Task: estimate the hybrid DFT (HSE06) result for Zn3HgW2O8 (P1) (remark: doubtful: the cell and its end members may not have kept one structure).
Answer: Zn2WO4–Hg2WO4 mixing energy (C2/c endmembers as reference) -43.88 meV atom⁻¹

Task: estimate the DFT (LDA) result for ZnHgWO4 (Cc).
Answer: Zn2WO4–Hg2WO4 mixing energy (C2/c endmembers as reference) -98.45 meV atom⁻¹ and mh* (harmonic average over directions) 0.498 m0